DFT results

1. Bi2CoO3(SO4) [Pbcm, orthorhombic]: r2SCAN+U+rVV10 net magnetic moment μ 0.0 μB per atom
2. LiNO3 [R-3c]: HSE06 net magnetic moment μ 0.0 μB per atom
3. Mg31Ru32SnP32 [Cm, monoclinic]: r2SCAN net magnetic moment μ 0.0 μB per atom
4. Dy4SeS3 [P63/mmc, hexagonal]: r2SCAN (remark: 4f moments left out) net magnetic moment μ 0.0 μB per atom
5. HfIrSi [Pnma, orthorhombic]: r2SCAN net magnetic moment μ 0.0 μB per atom
6. Ta4NiB [P4/mcc, tetragonal]: r2SCAN net magnetic moment μ 0.0 μB per atom
7. ZnCN2 [I-42d]: r2SCAN net magnetic moment μ 0.0 μB per atom
8. Ba2PtTe [Fm-3m]: r2SCAN net magnetic moment μ 0.0 μB per atom
9. BiInTe [P-3m1, trigonal]: r2SCAN net magnetic moment μ 0.0 μB per atom
10. Ba6AgIn3 [Amm2]: r2SCAN+rVV10 (remark: the magnetic order is undecided) net magnetic moment μ 0.0 μB per atom
11. SrAgSF [P4/nmm, tetragonal]: r2SCAN+rVV10 net magnetic moment μ 0.0 μB per atom
12. NaAg7Ga8O16 [P1, triclinic]: r2SCANh net magnetic moment μ 0.0 μB per atom
13. GdCo4B4 [P42/nmc, tetragonal]: r2SCAN net magnetic moment μ 1.1 μB per atom
14. CsFe4As2 [R-3m, rhombohedral]: r2SCAN (remark: the magnetic order is undecided) net magnetic moment μ 1.6 μB per atom
15. SbTe5 [P2/m, monoclinic]: r2SCAN+rVV10 net magnetic moment μ 0.0 μB per atom
16. Zn3InGaO6 [R3m, rhombohedral]: r2SCAN net magnetic moment μ 0.0 μB per atom
17. RhAsSe [P213, cubic]: r2SCAN net magnetic moment μ 0.0 μB per atom
18. Sb4Te2S [R-3m]: r2SCAN+D4 net magnetic moment μ 0.0 μB per atom
19. CeCuGe2 [Cmcm, orthorhombic]: r2SCAN net magnetic moment μ 0.0 μB per atom
20. WIn3Al8Sb12 [P1]: r2SCAN+rVV10 net magnetic moment μ 0.0 μB per atom
21. RhSi [Pnma, orthorhombic]: r2SCAN net magnetic moment μ 0.0 μB per atom
22. DyHf4O2N4 [Cmcm, orthorhombic]: r2SCAN (remark: 4f moments left out) net magnetic moment μ 0.0 μB per atom
23. RbC4N5 [P21/c, monoclinic]: r2SCAN net magnetic moment μ 0.0 μB per atom
24. Bi8Ge5SiO24 [I-4, tetragonal]: r2SCANh net magnetic moment μ 0.0 μB per atom